Computed values

formula & space group & case & method & result \\
\hline
TaIr₂Zn & I4/mmm & (110) face & r2SCAN & surface formation energy 2.81 J/m² \\
Li₂SnN₂ & P3̄m1 & - & r2SCAN & theoretical bandgap 2.54 eV \\
LaAuTe₂ & P4̄2₁m & spin-unpolarized & r2SCAN & theoretical smallest direct gap 0.71 eV \\
AlSiP & R3m & - & r2SCAN & elastic shear modulus 55 GPa; modulus of elasticity in tension 138 GPa \\
La₂CoSi & R3m & - & r2SCAN & net spin moment 0.00 μB/atom \\
LiPbCl₃ & R3c & - & HSE06 & theoretical bandgap 4.98 eV \\
CdP4 & P21/c & - & r2SCAN & elastic shear modulus 32 GPa; modulus of elasticity in tension 83 GPa \\
AuInSe₂ & I4̄2m & - & r2SCAN & volume 28.9 Å³/atom \\
CaY₂BeO₅ & Pna2₁ & - & diffusion Monte Carlo on cohesion (with LDA's fixed nodes) & DMC cohesive energy 6.59 eV atom⁻¹ \\
Cu2Sb-type MnAlGe & P4/nmm & (111) surface & r2SCAN & surface formation energy 1.20 J/m² \\
SrDy₂O₄ & Pnma & (100) face & r2SCAN & surface formation energy 1.18 J/m² \\
ScAl₃N₄ & Amm2 & - & r2SCAN & elastic shear modulus 88 GPa; modulus of elasticity in tension 229 GPa \\